According to HISS, the oxygen vacancy (V_O) close to the interface of indium-terminated InP(001) with Al2O3 (0.1 Å into the amorphous Al2O3 from interface 1, the upper cation-terminated (001) face of InP against Al2O3, at a site bonded to 1 Al + 2 In) (remark: one site in one model; one charge is only metastable; includes a wider rearrangement of the stack; a charge may be bound only by the small cell; the same calculation in HSE06 missed its lab check) has a thermodynamic charge transition level ε(0/-1) referenced to the InP valence band maximum of 2.03 eV and a thermodynamic charge transition level ε(-1/-2) referenced to the InP valence band maximum of 2.50 eV.
At the DD-PBE0 on r2SCAN geometries level, amorphous SiO2 with one OH group to six Si, containing one interstitial Rh atom (-1 charge state, Fermi level at the middle of the gap, averaged over supercells using the most stable site in each) (remark: not checked against measurements; the glass is a bond-switching model; the glass settled further in some cells) shows a dissolution energy with respect to a free Rh atom of 1.50 eV.
At the harmonic transition-state theory on rev-vdW-DF2 level, the reaction Ru(PhEt)(chd)* → Ru(cyclo[CH2CHCHCHCHCH])(PhEt)* + H* on Ru(10-15) precovered with 5.9 O per nm² (1.69 nm² cell, PhEt: ethylbenzene, chd: 1,3-cyclohexadiene) (remark: this method missed its lab check on clean surfaces' barriers; the layer rearranges into a higher form than its reference, and a lower one may exist; the search may have missed a lower arrangement of the layer; may be too fast, as any rise to the separated fragments isn't counted) shows a common logarithm of the reaction probability per surface collision from the gas phase at 300 °C, layer blocking not included of 0.0.
According to HSE06 on r2SCAN geometries, an In atom (bonded to 6 O at 2.02 to 2.43 Å) in non-crystalline In-Ga oxide of metal composition In:Ga = 1:2 (pristine structure from quench run 3) (remark: such values missed their lab check, which had only other elements; a learned potential made the glass) has a QCC C_Q for In-115 of -241 MHz.
At the r2SCAN+rVV10 level, (001)-oriented polar orthorhombic Hf0.5Zr0.5O2 (space group Pca2_1) between short-circuited (110)-oriented tungsten electrodes (8 cation planes thick, ordered alloy, bcc W strained to fit the film, abrupt single-domain model, polarization relative to cubic fluorite, Ru replacing the metal in the top electrode's first plane, P pointing away from the top interface) (remark: not checked against measurements) shows an out-of-plane zero-field polarization of the structure at the film center, relative to cubic fluorite of 55.6 μC/cm², an electric flux density at the center of the film of 55.9 μC/cm², an out-of-plane strain ε33 at the film's midplane (reference: bulk at the same in-plane lattice) of -0.2 % and a mean out-of-plane polar cation–anion displacement δz in the bulk crystal of 0.29 angstrom.
At the ωB97X-D3(BJ) level, the transition state of the gas-phase reaction RuCp2 + Si(NH2)(OSiH3)3 → Ru(NH2)Cp + Si(OSiH3)3(cyclo[CHCHCHCHCH]) (singlet path, step 1 of 2; second reactant: a molecular model of an amino group on oxide; surface modeled: silicon oxynitride) (remark: another of the model's groups binds in the highest saddle, which may lie too low) shows a silicon–carbon distance for the bond that the reaction forms of 2.19 angstrom and a Mayer bond order (MBO) of the Si–C bond created during the reaction of 0.54.
At the rev-vdW-DF2 level, CH3CH2CH3* → CH3CH2CH2* + H* on Al/Cu-terminated η2-CuAl(001) (axes b < c < a) (remark: this method missed its lab check) shows an activation energy from the adsorbed reactant of 1.38 eV and an Ea,app (from the gas-phase reactant) of 1.07 eV.
At the LAK on r2SCAN geometries level, an O atom (bonded to 2 Ga and 2 Zn; to 2 Ga and 1 Zn without the defect; 3.98 Å from the defect) at an O vacancy holding two H (charge +2; as one H on metal and a hydroxyl; the missing O was bonded to 2 Ga and 1 Zn; nearest metals Ga at 1.8 Å, Ga at 1.9 Å, Zn at 2.6 Å, Zn at 3.2 Å and Ga at 3.4 Å) in amorphous In-Ga-Zn-O (In:Ga:Zn = 1:3:6) (remark: such values missed their lab check; a learned potential made the glass) shows a ¹⁷O C_Q of 4.00 MHz.
At the HSE06 level, Sb on Si's site near the interface of SiO2 on Si0.75Ge0.25(001) strained to Si (4-coordinated site (all O) in amorphous SiO2, 1.7 Å away from interface 1) (remark: one site in one model; includes a wider rearrangement of the stack; this method missed its lab check) shows a thermodynamic charge transition level ε(+1/0) referenced to the Si0.75Ge0.25 valence band maximum of 0.06 eV, an EC − Et (+1/0, Si0.75Ge0.25) of 0.86 eV, a thermodynamic charge-state transition energy (+1/0) measured from the valence band top of amorphous SiO2 of 3.90 eV, an Ec − E(+1/0), amorphous SiO2 of 3.57 eV, a thermodynamic charge transition level ε(0/-1) referenced to the Si0.75Ge0.25 valence band maximum of 0.67 eV and an EC − Et (0/-1, Si0.75Ge0.25) of 0.24 eV.
At the r2SCAN level, an O atom (bonded to 4 In at 2.14 to 2.48 Å) in In2O3 in the amorphous phase (pristine structure from quench run 7) (remark: such values missed their lab check; a learned potential made the glass) shows a ¹⁷O C_Q of 5.37 MHz and an electric-field-gradient (EFG) asymmetry η of 0.48.
At the r2SCAN level, a Zn atom (neighbours O at 1.95, 1.95 and 2.04 Å; H at 1.58 Å; nearest metal Ga at 2.71 Å; 1.58 Å from the defect) at an O vacancy holding one H (charge 0; as H on metal; the missing O was bonded to 1 Ga and 3 Zn; nearest metals Zn at 1.8 Å, Ga at 1.9 Å, Zn at 1.9 Å, Zn at 2.0 Å and Zn at 3.7 Å) in non-crystalline Ga-Zn oxide of metal composition Ga:Zn = 1:1 (remark: a learned potential made the glass; it may ionize in a larger cell; this form is never the stable one in HSE06) shows a s-orbital spin population in the atom's PAW sphere of 0.011 electrons, a l = 1 projected spin population in the atom's PAW augmentation sphere of 0.012 electrons and a d component of the site-projected spin magnetisation (PAW sphere) of 0.005 electrons.
At the rev-vdW-DF2 level, solid Ti(C9H27Si4)(NMe2)3 (C9H27Si4 has SMILES C[Si](C)(C)[Si-]([Si](C)(C)C)[Si](C)(C)C) (molecular crystal, space group R3c, 2 formula units per primitive cell, hypothetical packing copied from the Hf analogue) shows a mean bond length ⟨d(Ti–N)⟩ of 1.898 angstrom, a mean bond length ⟨d(Ti–Si)⟩ of 2.637 angstrom, a closest intermolecular H···H contact of 2.14 angstrom, a shortest non-bonded C...H distance between molecules of 3.02 angstrom and a closest intermolecular C···C contact of 3.70 angstrom.
According to RPBE on r2SCAN+rVV10 geometries, a shorted capacitor of polar (Pca21) HfO2 (111) between Ru(0001) electrodes (6 cation planes thick, hcp Ru strained to fit the film, abrupt single-domain model, polarization counted from cubic fluorite, with 1/2 O removed and 1/2 F added for each outermost cation at its top interface, at the top electrode) (remark: the same calculation in r2SCAN+rVV10 missed its lab check; includes any change in the interface's bonding) has a ferroelectric modulation of the electron barrier height (polarisation away from minus towards the electrode) of -0.32 eV.
According to PBE0-D3(BJ) on r2SCAN+rVV10 geometries, the reaction Si-Si + CH3OH → Si-OCH3 + H-Si of one molecule with one Si-Si bond in hydrogenated amorphous silicon carbide (SiC:H) with 42% H (modelled as Si40C44H60) (at one 2.39 Å bond picked for a low transition state, with the attacked Si bonded to 2 C and 2 Si, and the leaving Si to 1 H, 2 C and 1 Si at angles of 98°, 116° and 116° to the bond) (remark: not checked against measurements; the glass is a bond-switching model) has an encounter complex energy relative to the infinitely separated molecule and glass of 0.11 eV.
According to r2SCAN, H solute at the fcc Al Σ3 (112)[1-10] STGB (interstitial, 2.56 solute atoms/nm²) has a d_min(H-Al) of 1.76 angstrom and an additional expansion perpendicular to the boundary plane vs. the clean boundary of 0.01 angstrom.
According to RPBE on r2SCAN+rVV10 geometries, a short-circuited Ru(0001)/wurtzite AlN(0001)/Ru(0001) capacitor (8 cation planes thick, hcp Ru strained to fit the film, abrupt single-domain model, with 1/3 N added for each outermost cation at its top interface, polarized toward the top interface) (remark: not checked against measurements) has an electric field in the film perpendicular to the interfaces (positive in the polarisation direction) of -0.5 MV/cm.